Within optB88-vdW, MoSnTe4 in P2/m is found to have a formation enthalpy of -0.1 eV atom⁻¹.

Si4GeC3 in P-43m ([111] axis strained uniaxially by -0.5%) was studied in DFT (PBE) (remark: doubtful), where its electronic density of states near the Fermi level (within about 0.2 eV) equals 0.115 states/eV per atom.

Within WC, a two-dimensional (2D) nanosheet of BiSb5Se9 (uniaxial strain εyy = +2.4%, y in-plane and ⊥ shortest lattice vector) (remark: doubtful) is found to have a direction-averaged hole mass mh (harmonic mean) of 0.630 mₑ.

Nb4AsP3 in C2 (-1.2% uniaxial strain along [010]) was studied in PET-OMat-S (machine-learned potential), where its energy relative to the unstrained structure equals 1.450 meV per atom and its uniaxial stress (tension positive) equals -2.260 GPa.